Simulation summary

* gaseous Ru(N2), name: (dinitrogen)ruthenium: B2GP-PLYP-D3(BJ)//ωB97X-D3(BJ) (remark: the singlet is spin-contaminated, so the true gap is probably about twice this) singlet energy relative to the triplet (without ZPE) 0.33 eV
* gas-phase reaction PCl3 + HF → PFCl2 + HCl: PBE0-D3(BJ) (remark: not checked against measurements; the barrier from the reactants' complex may be much higher) ΔH‡ (298 K), one step, relative to separated reactants 135.7 kJ mol⁻¹, entropy of activation at 298 K and 1 bar (elementary step, from separated reactants) -126 J/(mol K)
* zincblende InSb (F-43m), C substitutional on Sb, Δμ_i = 0 for all elements, relative to the elemental phases: HSE06 hybrid DFT (remark: an unsure finite-size correction; not checked against measurements) defect formation energy E^f for a mid-gap Fermi level 3.59 eV, ground-state defect charge for E_F − E_V = E_g/2 -1 e, defect formation energy ΔH_D,q (q = -1, E_F = E_V) 3.77 eV
* an interstitial N2 molecule in amorphous Ga-Zn oxide (Ga:Zn = 2:1), at a site beside a void where it rests at charge 0 as an N2 molecule, with N bonded to no metal, and N bonded to Zn at 2.50 Å, Fermi level at the conduction band minimum, against N2 gas: r2SCAN meta-GGA (remark: a learned potential made the glass; not checked against measurements; without dispersion; one site in one model) formation energy in charge state 0 0.68 eV
* monoclinic HfO2 (P21/c), As on Hf's site, net spin 0 μB at charge +1 and 1 μB at charge 0: HSE06 hybrid DFT (remark: one charge is never the lowest (negative U); such values missed their lab check) E(q = +1, R_eq of q = 0) − E(q = +1, R_eq of q = +1) 2.04 eV, Huang–Rhys S of the final charge state +1 after a vertical transition at the geometry of charge state 0 50, effective phonon energy ħΩ in charge state +1, along the +1/0 configuration coordinate 37 meV, E(q = 0, R_eq of q = +1) − E(q = 0, R_eq of q = 0) 2.18 eV, Huang–Rhys S of the final charge state 0 after a vertical transition at the geometry of charge state +1 74, effective phonon energy ħΩ in charge state 0, along the +1/0 configuration coordinate 27 meV
* wurtzite Ga0.75Sc0.25N with La on 12.5% of the cation sites, stress-free, one quasi-random Ga30Sc12La6N48 cell: DFT-LDA (remark: not checked against measurements) a 3.350 Å, unit-cell dimension along the c axis 5.208 Å
* amorphous In-Ga oxide (In:Ga = 1:5), Ga atom (bonded to 4 O at 1.81 to 1.86 Å), defect-free, quenched sample 1: LAK on r2SCAN geometries (remark: such values missed their lab check; a learned potential made the glass) gallium-71 quadrupolar coupling C_Q -19.2 MHz
* gaseous BMeF2, name: difluoro(methyl)borane: binary-encounter-Bethe (BEB) theory on Hartree-Fock orbitals with an ωB97M-V threshold (remark: not checked against measurements) total electron ionization cross section at 15 eV 0.110 Å², total electron ionization cross section at 20 eV 0.927 Å², total electron ionization cross section at 30 eV 2.90 Å², total electron ionization cross section at 50 eV 4.97 Å², total electron ionization cross section at 70 eV 5.73 Å², total electron ionization cross section at 100 eV 5.98 Å²